Calculated properties

PET-OMAD-S (machine-learned potential) predicts that NaLi3Be2S4 (Cm) (at 8 GPa) (remark: without LO-TO splitting) has a highest Γ-point phonon frequency of 666 cm-1. PET-OMat-S (machine-learned potential) predicts that tetragonal Hg₂CdBeTe₄ (I4̄) has a V/N of 33 Å^3/atom. DFT (LDA) predicts that SnIrF6 (R-3) (remark: doubtful: it includes the strain energy of another functional's geometry) has an enthalpy of formation of -1.9 eV atom⁻¹. HSE06+D3(BJ) predicts that trigonal W₂S₃Te (P3m1) (+2% uniaxial strain along [11-20], other dimensions held) has a calculated energy band gap of 0.6 eV.